Calculations on Ni<sub>7</sub>FeO<sub>8</sub> (space group Fm-3m) with r2SCANh yield a largest atomic moment of 3.40 μB, a magnetisation of 0.16 T and a lead of parallel spins over the best other order of -113 meV per magnetic atom.

With evGW0 from r2SCAN, we obtain for SrRh<sub>2</sub>O<sub>4</sub> (space group Pnma) a least direct gap by evGW0 of 2.21 eV.

With r2SCAN+rVV10, we obtain for CuZn<sub>2</sub>InTe<sub>2</sub>Se<sub>2</sub> (space group C2) a formation energy of -0.54 eV/atom.

Calculations on NbZnAl<sub>2</sub> (space group P4/mmm) (compare: mixture) with DFT (PBEsol) yield a volume in PBEsol of 15.14 Å³ per atom and a formation energy in PBEsol of -0.293 eV per atom.

With r2SCAN+rVV10, we obtain for MoB<sub>4</sub> (space group P-3m1) a magnetic moment of 0.00 μB/atom.

Calculations on Sc<sub>5</sub>Pt<sub>26</sub>Te<sub>10</sub> (space group P2/m) with r2SCAN meta-GGA yield a magnetic moment of 0.00 μB/atom.

With r2SCAN+rVV10, we obtain for the ordered Sr<sub>0.5</sub>Ca<sub>0.5</sub>S (110) surface (space group P4/mmm) a surface energy of 0.56 J/m2.

Calculations on Fe<sub>5</sub>Co<sub>2</sub>Pd<sub>5</sub> (space group P4/mmm) with r2SCAN meta-GGA yield a formation energy of -0.14 eV/atom.

With HSE06 hybrid DFT, we obtain for BaGa<sub>4</sub>O<sub>7</sub> (space group P6<sub>3</sub>/m) a calculated least direct gap of 4.95 eV and a calculated band gap with spin-orbit coupling of 4.89 eV.

Calculations on La<sub>3</sub>CdAlS<sub>7</sub> (space group P6<sub>3</sub>) with r2SCAN+rVV10 yield a volume of 23.1 Å³/atom.

Calculations on Sb<sub>2</sub>Se<sub>3</sub> (space group P2<sub>1</sub>/c) with r2SCAN+rVV10 yield a shear modulus of 14 GPa and a Young's modulus of 34 GPa.

With r2SCAN meta-GGA, we obtain for Rb<sub>3</sub>Er<sub>2</sub>SbS<sub>6</sub> (space group C2/m) (remark: 4f moments left out) a magnetic moment of 0.00 μB/atom.

With r2SCAN meta-GGA, we obtain for the (101) surface of Rb2PdH4 (space group P42/mnm) a surface energy of 0.15 J/m2.

Calculations on LaYS<sub>4</sub> (space group P2<sub>1</sub>) with rev-vdW-DF2 yield a magnetic moment of 0.00 μB/atom.

With r2SCANh, we obtain for orthorhombic TcB3O8 (space group #19) a magnetic moment of 0.00 μB/atom.

With r2SCAN meta-GGA, we obtain for BiInO<sub>4</sub> (space group P2/c) (element: O, face: (0 1 0)) an energy of a vacancy of O in a face of -0.32 eV.

Calculations on TiO<sub>3</sub>H<sub>4</sub>F<sub>2</sub> (space group P-1) with r2SCAN+rVV10 yield a magnetic moment of 0.00 μB/atom.

With r2SCAN+rVV10, we obtain for Cs2TlBiSe3 (space group P213) a formation energy of -0.93 eV/atom.

With r2SCAN meta-GGA, we obtain for SrSnAs<sub>2</sub> (space group R-3m) a volume of 26.5 Å³/atom.

Calculations on Ba<sub>3</sub>SiTeSe<sub>4</sub> (space group I4/mcm) with r2SCAN meta-GGA yield a density of 5.05 g/cm³, an energy above competing phases of 47 meV/atom and a cohesive energy of 4.33 eV/atom.

With r2SCAN meta-GGA, we obtain for ZnPt<sub>2</sub>Ru<sub>3</sub>O<sub>12</sub> (space group P-42<sub>1</sub>m) a largest atomic moment of 1.25 μB, a magnetisation of 0.00 T and a size of the spin polarisation at Fermi level of 0.00 %.

With r2SCAN+D4, we obtain for the (001) surface of Ti2Nb4N3Cl5F (space group Pc) a surface energy of 0.10 J/m2.

Calculations on the La<sub>2</sub>Au<sub>5</sub>Ge<sub>3</sub> (101) surface (space group Ibam) with r2SCAN meta-GGA yield a surface energy of 0.89 J/m2.

Calculations on the Al<sub>4</sub>Sb<sub>2</sub>Te<sub>3</sub> (152) surface (space group Imm2) with r2SCAN+rVV10 yield a surface energy of 0.63 J/m2.

Calculations on WTcIr<sub>2</sub> (space group P4/mmm) with r2SCAN meta-GGA yield a root-mean-square Fermi velocity of 5.93 10⁵ m/s, a plasma frequency along a of 6.05 eV, a plasma frequency along b of 6.05 eV and a plasma frequency along c of 6.77 eV.

Calculations on BaGe6N8 (space group Imm2) with r2SCAN meta-GGA yield a magnetic moment of 0.00 μB/atom.

With r2SCAN meta-GGA, we obtain for CuV<sub>4</sub>S<sub>8</sub> (space group F-43m) a shear modulus of 22 GPa and a Young's modulus of 61 GPa.

Calculations on a neutral selenium vacancy (V<sub>Se</sub>) in GaHfSe<sub>3</sub> (space group R-3) with r2SCAN+D4 yield a change of the net moment by a vacancy of 0.00 μB.

With r2SCAN meta-GGA, we obtain for a neutral carbon vacancy (V<sub>C</sub>) in TaNbC (space group P3m1) (C-rich regime) a formation energy of 3.39 eV.

Calculations on the monoclinic Na<sub>3</sub>ScF<sub>6</sub> (111) surface with r2SCAN+rVV10 yield a surface energy of 0.61 J/m2.

With HSE06 hybrid DFT, we obtain for AcNbO4 (space group Cc) a magnetic moment of 0.00 μB/atom.

Calculations on Pd<sub>5</sub>Sn (space group Cmmm) with r2SCAN meta-GGA yield a density of 11.53 g/cm³, an energy above competing phases of 6 meV/atom, a cohesive energy of 4.31 eV/atom and a states at Fermi level of 0.48 per eV per atom.